Simulation summary

Crystal, Space group, Case, measured, Theory, Result
MnCrAsF, Pmmn, -, -, r2SCAN+rVV10, volume per atom 14.4 Å³/atom
MgSb2S4, C2/m, -, -, HSE, computed band gap 1.97 eV
AlCo3, P4/mmm, -, -, r2SCAN with spin-orbit coupling in second variation, orbital magnetic moment of the most magnetic atom (r2SCAN) 0.065 μB
tetragonal barium cyanamide, -, -, -, r²SCAN, shear modulus 30 GPa; modulus of elasticity 77 GPa
silicon nitride (Si3N4), I-42m, -, Si3N4 (amorphous): band gap = 5.0 eV (298 K), HSE, computed band gap 4.37 eV
TaSr4P, P-3m1, -, -, r²SCAN, volume per atom 44.1 Å³/atom
Sn3In2Si2, P1, -, -, r²SCAN, volume per atom 28.8 Å³/atom
MnLaSiO5, C2/c, -, -, r²SCAN, net magnetization 0.00 μB per atom
GaCuNiSc, F-43m, "(210) surface plane, non-spin-polarized", -, r²SCAN, vacuum work function 4.10 eV
InMg3N3, R3m, (11-20) surface plane, -, r²SCAN, specific surface energy 1.47 J/m²
ordered Sn0.5Ge0.5O2, Cmcm, -, -, r2SCAN+rVV10, net magnetization 0.00 μB per atom
ReTi5Ba2O14, R-3m, -, -, r2SCAN+U, shear modulus 114 GPa; modulus of elasticity 283 GPa